First-principles data

Formula, Symmetry, System, Method, Minimum direct gap from r²SCAN-based G₀W₀ [eV], "Eg,dir − Eg (G0W0 on r2SCAN) [eV]"
CdSc₂O₄, Fd3̄m, start: r²SCAN, G₀W₀@r²SCAN, 4.94, 0.00
Pa₃Rh₃Sb₄, I4̄3d, start: r²SCAN, G₀W₀@r²SCAN, 1.06, 0.22
HgGa2Si6Se2, P-3m1, start: r²SCAN, G₀W₀@r²SCAN, 1.85, 0.16
BeSiS₃, P4₂/mnm, -, G₀W₀@r²SCAN, 4.83, 0.45
ThVO₄Br, Cmcm, start: r²SCAN, G₀W₀@r²SCAN, 4.07, 0.01
CdSn₄Te₅, P3m1, start: r²SCAN, G₀W₀@r²SCAN, 0.87, 0.00
Ca₂HBr₂F, P4̄m2, start: r²SCAN, G₀W₀@r²SCAN, 7.13, 0.00
tetragonal SiS2, I-42d, start: r²SCAN, G₀W₀@r²SCAN, 4.79, 0.12